Crystal; Symmetry; Method; Bulk modulus [GPa]
Ni₉SbSn₂; I4/mmm, no. 139; SevenNet-l3i5 (machine-learned potential); 172